PBEsol on rescaled r2SCAN geometries predicts that an excess oxygen atom in a-Ta50C25N25 (averaged over cells, most stable site half occupied in equilibrium with ideal triplet O2 gas) (remark: not checked against measurements; a most stable site has a host atom moved to another place, and a lower one may have been missed; a learned potential made the glass) has a log10 gas pressure (bar, 25 °C) of -125.1, a log10 gas pressure (bar, 100 °C) of -98.0 and a log10 gas pressure (bar, 400 °C) of -50.1.
DFT (r2SCAN) gives Al_Si–Si_N in β-Si3N4 (space group No. 176) (N site, CN = 3 (Si), d_avg = 1.74 Å, M = 0 μB (q = 0), 1 μB (q = -1), metastable at q = 0) (remark: one charge is never the lowest (negative U); the pair isn't bound at some charges; such barriers missed their lab check, and real ones can be far lower) a classical electron-capture energy barrier from the crossing of the configuration-coordinate curves, initial charge 0 of 0.50 eV, a Marcus-theory energy barrier to electron capture, initial charge 0 of 0.42 eV, an Eb,p (classical, CC diagram, q = -1 before capture) of 0.65 eV and a Marcus barrier height for hole trapping at the defect with charge -1 of 0.30 eV.
r2SCAN-D4//ωB97X-D3(BJ) predicts that the reactant complex of the gas-phase abstraction Al(CH3CH(CH3)O)(CH3)2 + Cl → Al(CH3CH(CH3)O)(CH2)(CH3) + HCl (spin multiplicity 2) (remark: not checked against measurements) has a H − H(separated reactants) at 298 K of -217.7 kJ/mol.
optB88-vdW//rev-vdW-DF2 gives the surface dissociation step O2(ad) → 2 O(ad) on iridium(111) with a pre-existing chlorine coverage of 7.8 atoms per nm² (slab area 1.03 × 10⁻¹⁴ cm² per cell) (remark: not checked against measurements; the layer rearranges into a higher form than its reference, and a lower one may exist; the search may have missed a lower arrangement of the layer) a reaction energy with each species adsorbed separately of -1.15 eV.
harmonic transition-state theory on r2SCAN+rVV10//rev-vdW-DF2 gives HCOOH* → HCO* + OH* on CH2CHCHCH2-precovered Ru(0001) (2.0 CH2CHCHCH2/nm²) (slab area 1.02 × 10⁻¹⁴ cm² per cell) (remark: the same calculation in rev-vdW-DF2 missed its lab check on clean surfaces' barriers; an adsorbed state may be short-lived) a common logarithm of the rate constant of the back reaction in s⁻¹ per site, at 300 °C and unit coverages of 3.9.
HSE06 (relaxed in HSE06) gives V_O defect in amorphous Ga-Zn oxide, Ga/Zn = 5/1 (remark: a learned potential made the glass; not checked against measurements) a site-to-site standard deviation of the minimum single-hop vacancy migration barrier, q = +2 of 0.37 eV.
ωB97M-V/SMD//B3LYP-D4 predicts that the breaking of the Si-N bond of the SiN_x model cluster Si(NH2)(OH)2-NHSiH3 by the HF/H3O⁺ pair in water (associative mechanism, 3 additional explicit waters, preformed etchant complex at 1 mol/L) (remark: this method missed its lab check; probably overstates the barrier, as another protonated group would leave first; rough, as its top isn't a saddle; ωB97M-V's Si-N barriers are far below those from measured etch rates) has an electronic part (gas phase) of the Gibbs activation barrier at 25 °C of 84.3 kJ/mol, a contribution of implicit solvation to the free energy of activation at 25 °C of -40.7 kJ/mol, a contribution of the zero-point energy change to the free energy of activation at 25 °C of -14.3 kJ/mol, a thermal enthalpy term in the activation free energy at 25 °C of 1.0 kJ/mol and a ΔG‡ − ΔH‡ at 25 °C (entropic term, −TΔS‡) of -3.8 kJ/mol.
r2SCAN+rVV10 gives a rearranged m-ZrO2(001) slab with HCl adsorbed on the bare surface at an areal density of 11.2 nm⁻² (periodic surface cell, 1.07 nm² in area) (remark: a rebuilt layer, which a real surface needn't reach) a mean net atomic charge (Bader) before modification, surface Zr that gains 1 added Cl neighbours of 2.62 e, an average Bader charge on surface Zr atoms with 1 added Cl, after surface modification of 2.68 e, an average initial length of the Zr–O back bonds left unbroken by the modification, for surface Zr atoms that bond to 1 added Cl of 2.114 Å and an average length of the unbroken Zr–O back bonds after surface modification, for surface Zr atoms with 1 added Cl attached of 2.143 Å.
LAK ΔSCF on r2SCAN geometries predicts that an In atom (with a share of the trapped electrons; neighbours O at 2.16, 2.19, 2.24 and 2.24 Å; nearest metal In at 3.16 Å; 1.96 Å from the defect) at an O vacancy holding one H (charge -1; as H on metal; the missing O was bonded to 3 In and 1 Zn; nearest metals In at 2.0 Å, In at 2.0 Å, Zn at 2.3 Å, In at 2.7 Å and Zn at 3.2 Å) in amorphous In-Ga-Zn oxide (In:Ga:Zn = 4:2:3) (remark: not checked against measurements; a learned potential made the glass; it may ionize in a larger cell; metals trap two of the electrons, and in HSE06 such forms are almost never as stable as charge +1; without the cell's charged background, about 0.2 eV higher per unit of positive charge) has an In 3d core-level shift (CLS) from the mean In binding energy in the pristine film of -0.87 eV.
rev-vdW-DF2 predicts that the reaction AlH(dmap)* → Al(dmap)* + H* on Al-terminated NiAl(100) (dmap: 1-dimethylamino-2-propoxide) (remark: this method missed its lab check) has a barrier height from the adsorbed reactant to the transition state of 0.38 eV.
DFT (r2SCAN) gives an In atom (bonded to 5 O and 1 H; to 5 O without the defect; 1.91 Å from the defect) at interstitial H (charge -1; as H on metal; nearest metals Zn at 1.7 Å, In at 1.9 Å, In at 2.2 Å, In at 2.8 Å and In at 3.2 Å) in amorphous In-Ga-Zn oxide (In:Ga:Zn = 3:1:2) (remark: not checked against measurements; a learned potential made the glass; usually not the lowest form at this charge; without the cell's charged background, about 0.2 eV higher per unit of positive charge; with the core hole its sign may differ) an initial-state In 1s core-level shift (CLS) from the mean In binding energy in the defect-free film of 0.32 eV and an In 1s binding energy shift in the initial-state approximation, relative to the same atom without the defect of 0.00 eV.
DD-r2SCAN gives C_Si–Te_Si in Si (total magnetic moment 1 μB for q = +1 and 0 μB for q = 0) (remark: from an extrapolated curve; such barriers missed their lab check, and real ones can be far lower) a classical electron-capture energy barrier from the crossing of the configuration-coordinate curves, initial charge +1 of 0.80 eV and an Eb,p (classical, CC diagram, q = 0 before capture) of 0.48 eV.